First-principles data

We ran PBEsol ΔSCF on r²SCAN+rVV10 geometries on a surface Ru atom (bonded to 9 Ru, and to N of the adsorbate; 0.1 Å above the adsorbate-free surface's top heavy atom; one of 2 alike) beside intact adsorbed NH2 on bare Ru(0001) (coverage 0.99 per nm²) and found that its Ru 3d5/2 XPS peak position on a Fermi-referenced binding-energy scale calibrated with one measured line is 279.85 eV and its Ru 3d5/2 binding energy shift relative to the substrate peak is -0.15 eV.
We ran r²SCAN on HSE06 geometries on interstitial F adjacent to interstitial F in indium gallium zinc oxide (InGaZnO4) (P2/m) (Ga and Zn ordered in rows, charge -1, spin 1/2, about Cs symmetry, nucleus: Ga with 1 F at 1.89 Å and 5 O at 1.91 to 2.11 Å, 1.91 Å from the atom with the most spin, mean of 2 alike) (remark: this charge is never the stable one) and found that its ⁶⁹Ga quadrupole coupling constant is -23.4 MHz and its integrated spin magnetization in the atom's Voronoi volume is -0.007 electrons.
When Be on the Al site in alpha-Al2O3 (R-3c) (charge state -1, Be relaxed off-center) is calculated with r2SCAN, the off-center displacement of Be is 0.56 Å.
When H on C's site in 4H-SiC (P63mc) (on the 2a site with 4 Si neighbours at a mean 1.89 Å) is calculated with HSE06 (remark: the host's gap may be too narrow), the (3+/+) transition level above the valence band is 0.84 eV, the (3+/+) transition level below the conduction band is 2.29 eV, the (+/0) donor level above the valence band is 1.99 eV, the (+/0) donor level below the conduction band is 1.15 eV, the (0/−) acceptor level above the valence band is 2.61 eV and the (0/−) acceptor level below the conduction band is 0.53 eV.
When the aqueous-phase ligand exchange [Cu(H2O)6]²⁺ + NO3⁻ → [Cu(NO3)(H2O)5]⁺ + H2O (ligand, in any protonation state: nitrate) is calculated with ωB97M-V/C-PCM//B3LYP-D4 with no outer waters (remark: the same calculation in ωB97M-V/SMD missed its lab check), the log stability constant (log₁₀ K) at 25 °C is 4.4.
We ran PBE0-D3(BJ) on the gas-phase reaction ScF3 + NH3 → ScF2(NH2) + HF (remark: not checked against measurements) and found that its 298 K reaction enthalpy is 112.6 kJ mol⁻¹ and its ΔS_rxn at 298 K and 1 bar is 2 J/(mol K).
We ran r2SCAN on an O atom (bonded to 2 In and 1 Zn; to 3 In and 1 Zn without the defect; 3.63 Å from the defect) at an O vacancy holding one H (charge -1; as H on metal; the missing O was bonded to 2 In and 1 Zn; nearest metals In at 1.6 Å, In at 1.8 Å, Zn at 2.3 Å, In at 3.2 Å and In at 3.3 Å) in amorphous In-Zn oxide (In:Zn = 1:1) (remark: not checked against measurements; a learned potential made the glass; the structure isn't a minimum in HSE06; it may ionize in a larger cell; metals trap two of the electrons, and in HSE06 such forms are almost never as stable as charge +1; without the cell's charged background, about 0.2 eV higher per unit of positive charge; with the core hole its sign may differ) and found that its initial-state O 1s core-level binding energy shift relative to the O average in the defect-free film is -0.27 eV and its initial-state O 1s core-level binding energy shift relative to the same atom in the defect-free structure is -0.13 eV.
We ran LAK + Landauer transport on the C40 VSi2(0001) / 7 atomic planes of Ta-terminated rock-salt TaN(111) / C40 VSi2(0001) junction (listed from the bottom up, matched at 3:7:3 surface cells, strained by up to 3.1%, each crystal's close-packed rows turned from the last one's by 18° then 18°) (remark: the same calculation in r2SCAN missed its lab check on sharp joins of pure metals; an idealized interface) and found that its resistance-area product is 6.26 fΩ m², its average probability of electron reflection is 69.3 % and its area-normalised Landauer conductance, G/A is 0.1107 ×10¹⁵ S/m².